Simulation summary

We ran r²SCAN on the 24 In atoms in amorphous InGaZnO4 of low density (5.53 g/cm³) (defect-free, quenched sample 3) (remark: such values missed their lab check, which had only other elements; a learned potential made the glass) and found that its all-site mean magnitude of C_Q (e²qQ/h) for ¹¹⁵In is 188 MHz, its ¹¹⁵In QCC C_Q (mean magnitude over the 9 atoms with an oxygen coordination number of 5) is 217 MHz and its ¹¹⁵In QCC C_Q (mean magnitude over the 13 atoms with an oxygen coordination number of 6) is 171 MHz.